Calculated properties

- m-HfO2, W replacing Hf (W_Hf), total spin moment of 1 μB in the +1 charge state and 2 μB in the 0 charge state: HSE06 (remark: the host also self-traps holes; such values missed their lab check) FWHM at 0 K of the luminescence from hole capture by a centre of charge 0 0.53 eV